Q: What does TM give for the (10-10) surface of WRu5 (space group P-62m) (12.2 Å film)?
A: The theoretical band gap E_g is 0.00 eV.

Q: What does vdW-DF give for LaScRhSi2 (100) (space group I-4m2, tetragonal) (8.3 Å film)?
A: The theoretical band gap E_g is 0.00 eV.

Q: What does HISS+SOC give for CsO3Br (11-20) (space group R3m, rhombohedral) (16.1 Å film)?
A: The theoretical band gap E_g is 6.70 eV.

Task: estimate the hybrid DFT (HSE06) result for NbCoGe (010) (space group Pnma, orthorhombic) (3.7 Å film).
Answer: theoretical band gap E_g 0.00 eV